- Al5Co (space group P2/m), neutral Al-site vacancy (V_Al) (next to 10 Al and 2 Co), Al-rich limit, 36-atom supercell: r2SCAN meta-GGA (remark: doubtful: it includes the strain energy of another functional's geometry) E_f 0.93 eV
- GaP (space group R-3m), neutral F interstitial, 28-atom cell, P-rich: DFT-LDA (remark: doubtful: it includes the strain energy of another functional's geometry) E_f -2.23 eV
- GeN4Si2 (space group P21/m), neutral Si-site vacancy (V_Si) (site 2 of 2), pure-element reservoirs, 28-atom supercell: PBE+D3(BJ) (remark: doubtful: it includes the strain energy of another functional's geometry) E_f 11.42 eV
- full-Heusler NbFe2Al (space group Fm-3m), neutral Nb-on-Al antisite, 32-atom cell, from the pure elements: optB86b-vdW (remark: doubtful) E_f 1.99 eV
- 3R-MoSe2 (space group R3m), neutral Mo self-interstitial (Mo_i), Se-rich limit, 36-atom supercell: r2SCAN+rVV10 (remark: doubtful: it includes the strain energy of another functional's geometry) E_f 5.88 eV
- Nb5Se4 (space group I4/m), neutral Nb self-interstitial (Nb_i), Nb-rich limit, 27-atom supercell: LAK (remark: doubtful: it includes the strain energy of another functional's geometry) E_f 3.49 eV
- Ag3CuI4 (space group P-43m), neutral interstitial O (O_i), pure-element reservoirs, 32-atom supercell: vdW-DF-C09 (remark: doubtful: it includes the strain energy of another functional's geometry) E_f 0.74 eV
- NbO5Ta (space group Pmc21), neutral Ta-site vacancy (V_Ta), pure-element reservoirs, 28-atom supercell: MS2 (remark: doubtful: it includes the strain energy of another functional's geometry) E_f 17.35 eV
- Mo3S5Se3W (space group Cm), neutral Se-site vacancy (V_Se) (site 2 of 3), pure-element reservoirs, 24-atom supercell: r2SCAN+D3(BJ) (remark: doubtful: it includes the strain energy of another functional's geometry) E_f 2.82 eV
- InGaAl2O6 (space group Cm), neutral Al vacancy (4-fold site), 30-atom cell, from the pure elements: DFT (PBE) (remark: doubtful: it includes the strain energy of another functional's geometry) E_f 11.57 eV
- AlAs5Ga4 (space group I-4), neutral interstitial Li (Li_i), pure-element reservoirs, 30-atom supercell: DFT (PBE) (remark: doubtful: it includes the strain energy of another functional's geometry) E_f 0.54 eV
- Al (space group Fm-3m), neutral interstitial H (H_i), pure-element reservoirs, 27-atom supercell: optB86b-vdW (remark: doubtful: it includes the strain energy of another functional's geometry) E_f 0.75 eV
- Ti4ZnSnN2 (space group P-6m2), neutral Ti interstitial, 32-atom cell, from the pure elements: rev-vdW-DF2 (remark: doubtful: it includes the strain energy of another functional's geometry) E_f 1.86 eV
- Cu3Au-type Pt3Zn, neutral antisite Zn on the Pt sublattice (Zn_Pt), Pt-rich limit, 32-atom supercell: PET-MAD-S 1.6 (machine-learned potential) E_f 0.86 eV
- Pd (space group Fm-3m), neutral Pd interstitial, 27-atom cell, from the pure elements: GFN1-xTB (tight binding) E_f 3.54 eV
- hP12-B2W (space group P63/mmc), neutral B-site vacancy (V_B) (site 1 of 3), B-rich limit, 48-atom supercell: PET-OMAD-S (machine-learned potential) E_f 2.53 eV
- β-Y2Si2O7 (space group C2/m), neutral O vacancy (site 2 of 3), 33-atom cell, from the pure elements: PW91 (remark: doubtful: it includes the strain energy of another functional's geometry) E_f 5.54 eV
- SrHfSe6, neutral Se vacancy (13-fold site) in a sheet, 32-atom cell, from the pure elements: r2SCAN meta-GGA (remark: doubtful: it includes the strain energy of another functional's geometry) E_f 1.46 eV
- Al2As5BIn2 (space group P1), neutral In-site vacancy (V_In) (site 2 of 2), pure-element reservoirs, 30-atom supercell: DFT (PBEsol) E_f 2.66 eV
- GePt2SiTi2 (space group P-4m2), neutral Ti-site vacancy (V_Ti) (site 1 of 2), 48-atom supercell at -0.75% equibiaxial strain parallel to (001), pure elements as reservoirs: SevenNet-0 (machine-learned potential) E_f 1.90 eV
- TaNbCN (space group Pmm2), neutral Ta vacancy (next to 4 C and 2 N), 32-atom cell, from the pure elements: DFT (PBE) E_f 4.23 eV
- O6Pb2TiZr (space group Pm), neutral Ti self-interstitial (Ti_i), pure-element reservoirs, 30-atom supercell: LAK (remark: doubtful: it includes the strain energy of another functional's geometry) E_f 2.67 eV
- InLi (space group Pm-3m), neutral antisite In on the Li sublattice (In_Li), In-rich limit, 32-atom supercell: DFT-LDA E_f 0.51 eV
- GeSi5Sn2 (space group P-42m), neutral Si self-interstitial (Si_i), pure-element reservoirs, 32-atom supercell: r2SCAN meta-GGA E_f 3.93 eV
- NbSe4W (space group P-6m2), neutral W-site vacancy (V_W), pure-element reservoirs, 24-atom supercell: rVV10 E_f 3.92 eV
- As2LaRu2 (space group I4/mmm), neutral La-site vacancy (V_La), pure-element reservoirs, 25-atom supercell: PET-OMat-S (machine-learned potential) E_f 3.13 eV
- IrO5W (space group Amm2), neutral antisite Ir on the W sublattice (Ir_W), pure-element reservoirs, 28-atom supercell: r2SCAN meta-GGA E_f 5.50 eV
- As2GaIn2Sb (space group P3m1), neutral antisite As on the Sb sublattice (As_Sb), pure-element reservoirs, 24-atom supercell: MACE-MPA-0 (machine-learned potential) E_f -0.20 eV
- cubic O3SrTi (space group Pm-3m), neutral Ti-site vacancy (V_Ti), pure-element reservoirs, 35-atom supercell: DFT (PBEsol) E_f 15.44 eV
- GeO4Si (space group P21212), neutral Si-site vacancy (V_Si), pure-element reservoirs, 24-atom supercell: DFT (PBE) E_f 12.94 eV
- InGaO3 (space group R32), neutral Ga vacancy, 40-atom cell, from the pure elements: DFT (PBE) (remark: doubtful: it includes the strain energy of another functional's geometry) E_f 9.07 eV
- MoNbTe4 (space group P-6m2), neutral Nb-site vacancy (V_Nb), pure-element reservoirs, 24-atom supercell: r2SCAN meta-GGA (remark: doubtful: it includes the strain energy of another functional's geometry) E_f 2.80 eV